Computed values

formula & system & functional & remark & result \\
\hline
a-LaAlO3 & reaction Al-O + H2O → Al-OH + H-O of one molecule with one Al-O bond, at one 1.76 Å bond picked for a low transition state and for a low product, with the attacked Al bonded to 4 O, and the leaving O to 2 Al and 1 La at angles of 95° and 121° to the bond, before the molecule comes & r²SCAN+rVV10 & a learned potential made the glass & Bader atomic charge Q of the attacked aluminum centre 2.46 e; QTAIM charge of the leaving O atom -1.63 e \\
a-HfAl2O5 & reaction Al-O + H2 → Al-H + H-O of one molecule with one Al-O bond, at a 1.79 Å Al–O bond taken as representative, attacked Al coordinated to 4 O, leaving O to 1 Al and 2 Hf at angles of 120° and 128° to the bond, IS with the molecule adjacent & r²SCAN+rVV10 & a learned potential made the glass & Bader atomic charge Q of the attacked aluminum centre 2.49 e; QTAIM charge of the leaving O atom -1.43 e; net Bader charge on the reacting molecule's attacking H 0.01 e; Bader charge q(H) of the transferred atom -0.02 e \\